Simulation summary

According to r²SCAN, vanadium diffusing by the vacancy mechanism in Ti2CN in I4_1/amd (ordered compound, not a random alloy, X_Ti–V_Ti pair (X = migrating atom)) (remark: not checked against measurements) has a vacancy–solute binding energy, positive for attraction of 0.15 eV.
At the CCSD(T)//ωB97X-D3(BJ) level, gaseous AlMe2(dmae) (name: (2-dimethylaminoethoxo)dimethylaluminium) (remark: not checked against measurements) shows a first vertical ionization energy of 8.82 eV and an adiabatic IP of 8.07 eV.
At the r²SCAN level, V_O near the a-ZrO2/a-Al2O3 interface (distance from interface 1 into the amorphous Al2O3: 0.1 Å) (remark: one site in one model; a metastable level in HSE06; the glass itself may hold the carrier; a nearby site is lower; a lower state of another sort isn't counted; the same calculation in HSE06 missed its lab check) shows a 0/-1 trap level above the valence band edge of amorphous ZrO2 of 3.66 eV.
At the CCSD(T)//ωB97X-D3(BJ) level, gaseous LaPhCl2 (name: dichloro(phenyl)lanthanum) (remark: not checked against measurements) shows a first vertical ionization energy of 8.93 eV, an adiabatic ionisation energy to the rearranged cation of 7.53 eV, an EA_v of 1.09 eV, an adiabatic electron affinity (rearranged anion) of 1.23 eV and a vertical detachment energy of the rearranged negative ion of 1.41 eV.
At the r2SCAN+rVV10 level, one Cu adatom on pseudomorphic 2 ML Cu/W(110) (remark: the adatom is partly embedded, or the surface buckles under it; the added element's arrangement is assumed) shows a shortest distance to an Cu atom at the most stable adsorption site of 2.35 angstrom, a height above the topmost atom of the clean surface at the most stable adsorption site of -0.05 angstrom, a Bader charge at the most stable site of -0.06 e and a magnitude of the adatom's Hirshfeld magnetic moment (spin only) at the lowest-energy site of 0.00 μ_B.
At the TASK level, H_i near the Al2SiO5/GaN(0001) interface (0.3 Å inside GaN from interface 2, where its N face (000-1) meets Al2SiO5, charge +1 geometry bonded to 1 N, charge -1 geometry bonded to 1 Si) (remark: one site in one model; the H stays a proton, with its electrons on the stack's own atoms; the same calculation in HSE06 missed its lab check) shows a spacing of the (q/q−1) and (q+1/q) charge transition levels, U_eff = ε(q/q−1) − ε(q+1/q), at q = 0 of -1.91 eV.
According to rev-vdW-DF2, Zn_4 cluster on monolayer WS2 (lowest-energy structure found, unreacted with the surface) (remark: the same calculation in r2SCAN+rVV10 missed its lab check) has an energy gain per atom on clustering of isolated adatoms (positive if clustering is favorable) of 0.15 eV, an energy to remove one atom from the cluster as an isolated adatom of 0.24 eV, a formation energy per atom with respect to bulk metal of 0.81 eV, a binding energy per atom relative to free atoms (positive = bound) of 0.30 eV and an E_2 + E_2 − E_N (adsorbed clusters, N the total number of atoms) of 0.43 eV.
At the r²SCAN level, a Zn atom (bonded to 4 O; 2.38 Å from the defect) at an O vacancy holding two H (charge +2; as one H on metal and a hydroxyl; the missing O was bonded to 3 In and 1 Zn; nearest metals In at 2.1 Å, In at 2.2 Å, Zn at 2.7 Å, In at 2.7 Å and Zn at 2.9 Å) in amorphous In-Ga-Zn oxide (In:Ga:Zn = 3:1:1) (remark: not checked against measurements; a learned potential made the glass; without the cell's charged background, about 0.2 eV higher per unit of positive charge; with the core hole its sign may differ) shows an initial-state Zn 1s binding energy relative to the average for zinc in the defect-free film of 0.37 eV and a defect-induced initial-state shift in the Zn 1s binding energy of the same atom of 0.23 eV.